First-principles data

Ge vacancy near the interface of pseudomorphic Si on Si0.75Ge0.25(001), 7.5 Å into the Si0.75Ge0.25 from interface 1, at a site bonded to 2 Ge + 2 Si / TASK (remark: one site in one model; shallow levels aren't counted; a nearby site is lower; a lower state of another sort isn't counted; includes a wider rearrangement of the stack) / stable charge with the Fermi level at the VBM of Si0.75Ge0.25: 0.00 e / stable charge with the Fermi level at the CBM of Si0.75Ge0.25: -2 e
interstitial H near the interface of SiO2 on relaxed Si0.75Ge0.25(001), 8.6 Å into the Si0.75Ge0.25 from interface 1, bonded to 2 Si at charge +1, bonded to 1 Si at charge -1 / r2SCAN (remark: one site in one model; shallow levels aren't counted; its depth differs with its charge) / stable charge with the Fermi level at the VBM of Si0.75Ge0.25: 1 e / stable charge with the Fermi level at the CBM of Si0.75Ge0.25: -1 e